Compound & Symmetry & Theory & Density of states at the Fermi energy including spin-orbit interaction [per eV per atom] \\
\hline
Ce3N2Te2 & #12 & r2SCAN meta-GGA & 1.58 \\